First-principles data

## MoPd8 (space group I4/mmm), -0.75% biaxial strain in the (001) plane
r2SCAN results
out-of-plane strain ε$_{⊥}$ for the (001) orientation: 0.998 %

## antiperovskite Sc$_{3}$InN (space group Pm$\bar{3}$m)
PET-OMat-S (machine-learned potential) results
formation energy: -1.2 eV atom⁻¹

## K$_{2}$CdCl$_{4}$ (space group C2/m)
PBEsol results
average volume per atom: 27 Å^3/atom

## Ti$_{5}$Mo$_{4}$Fe (space group P4/mmm)
PBEsol results
average volume per atom: 15 Å^3/atom